Calculated properties

ωB97M-V/SMD//B3LYP-D4 with no outer waters run on aqueous [TiCl3(H2O)3], octahedral, doublet finished: IAO partial charge of Ti = 1.17 e, average intrinsic atomic orbital (IAO) charge per Cl ligand = -0.57 e, IAO group charge averaged over the water ligands = 0.18 e, maximum hydrogen IAO charge = 0.440 e, spin population ρs(Ti) = 0.97